According to DFT (PBEsol), tetragonal ordered Sc0.6In0.4N (space group I4/mmm) (biaxially strained by +2% in the (001) plane) has an E_strained − E_unstrained of 9.851 meV/atom and an avg. in-plane stress (+ = tension) of 6.556 GPa.
At the CHGNet 0.3.0 (machine-learned potential) level, trigonal Ti2WTaN4 (space group P3m1) (uniaxial strain ∥ [0001]: +0.8%) shows an E_strained − E_unstrained of 0.708 meV/atom and a uniaxial tensile stress (negative in compression) of 2.814 GPa.
According to PET-OMat-S (machine-learned potential), rhombohedral RhRu (space group R-3m) (biaxially strained by -0.75% in the (11-20) plane) has an E_strained − E_unstrained of 2.890 meV/atom and an avg. in-plane stress (+ = tension) of -4.487 GPa.
According to AM05, a sheet of Sb6STe8 (+2.4% biaxial strain in its plane) has an E_strained − E_unstrained of 8.483 meV/atom and an average in-plane stress (tensile positive) of 1.703 N/m.
According to MEAM (force field), trigonal NiCoFe (space group P3m1) (under +2.4% shear between [0001] and [1-100]) has an E_strained − E_unstrained of 1.286 meV/atom and a shear stress of 1.494 GPa.
According to DFT (PBE), monoclinic TaSbO5 (space group Pm) (uniaxial strain ∥ [010]: +3.6%) has an E_strained − E_unstrained of 30.08 meV/atom and a uniaxial tensile stress (negative in compression) of 18.84 GPa.
According to DFT (PBEsol), rhombohedral Sn2NiPtHf2 (space group R3m) (biaxially strained by -1.5% in the (0001) plane) has an E_strained − E_unstrained of 7.859 meV/atom and an avg. in-plane stress (+ = tension) of -4.311 GPa.
According to PET-OMat-S (machine-learned potential), layered LiNiO2 (space group R-3m) (+0.75% biaxial strain in the (0001) plane) has an E_strained − E_unstrained of 0.868 meV/atom and an avg. in-plane stress (+ = tension) of 2.108 GPa.
According to MEAM (force field), orthorhombic Ni4Co2FeMn (space group Pmm2) (biaxially strained by +0.75% in the (001) plane) has an E_strained − E_unstrained of 0.967 meV/atom and an avg. in-plane stress (+ = tension) of 1.812 GPa.
At the PET-OMat-S (machine-learned potential) level, orthorhombic PbTiSrBaO6 (space group Pmm2) (biaxially strained by +1.6% in the (001) plane) shows an E_strained − E_unstrained of 5.192 meV/atom and an avg. in-plane stress (+ = tension) of 3.437 GPa.
According to DFT (PBE), hexagonal Ru3Mo (space group P-6m2) (+3% strain along [11-20], no Poisson relaxation) (remark: doubtful) has an E_strained − E_unstrained of 15.97 meV/atom.
According to DFT (PBEsol), monoclinic SnGe3Si2N8 (space group Pm) (under biaxial strain of +3% in the (001) plane, other dimensions fixed) has an E_strained − E_unstrained of 26.85 meV/atom and an avg. in-plane stress (+ = tension) of 11.25 GPa.
At the PET-MAD-S 1.6 (machine-learned potential) level, rhombohedral Zn4MgS4Se (space group R3m) (biaxially strained by +2.4% in the (0001) plane) shows an E_strained − E_unstrained of 9.649 meV/atom and an avg. in-plane stress (+ = tension) of 3.043 GPa.
According to non-SCC DFTB (tight binding), high quartz (silicon dioxide) (biaxially strained by +1% in the (10-10) plane) has an E_strained − E_unstrained of 1.752 meV/atom and an avg. in-plane stress (+ = tension) of 2.155 GPa.
At the PBE+D3 level, rhombohedral Sb2Se2Te (space group R3m) (biaxially strained by +1% in the (0001) plane) shows an E_strained − E_unstrained of 1.428 meV/atom and an avg. in-plane stress (+ = tension) of 0.796 GPa.
At the Stillinger-Weber (force field) level, HgZnSTe (space group R3m) (+0.5% uniaxial strain along [11-20]) shows an E_strained − E_unstrained of 0.126 meV/atom and a uniaxial tensile stress (negative in compression) of 0.306 GPa.